DFT results

ZrIr₂ (I4₁/amd), Zr-site Ta, 1/8 substitution by r2SCAN => D(E) averaged from about 0.4 eV below to about 0.4 eV above EF 0.525 states/eV per atom
Pd₇InSb₂As₂ (C2/m), As-site Ga, 1/8 substitution by r2SCAN => D(E) averaged from about 0.4 eV below to about 0.4 eV above EF 0.362 states/eV per atom
NbNi(1 1 0) (P4/mmm), thickness t = 13.4 Å by r2SCAN => surface energy σ 2.39 J m⁻²
VPtSSe₃ (Cm), nanosheet, 1L nanosheet by HSE06+D3(BJ) => net spin moment 0.17 μB per atom
Ta5NbRh2 (P-4m2), neutral Rh vacancy, 32-atom cell, from the pure elements by HSE06 (remark: doubtful: it includes the strain energy of another functional's geometry) => formation energy 5.91 eV
NiCu₅(101̄0) (P3̄m1), thickness t = 8.7 Å by HSE06 => computed Eg 0.00 eV
copper indium sulfide(112̄0) (R3m), thickness t = 9.7 Å by r2SCAN => surface energy σ 0.43 J m⁻²
Ba₃Hf₂MoO₉ (P3̄m1), neutral Ba vacancy (site 2 of 2), 30-atom supercell by PBEsol+DMFT => maximum long-time d-shell magnetic moment in the paramagnetic phase 1.681 μB, max. instantaneous d moment 2.119 μB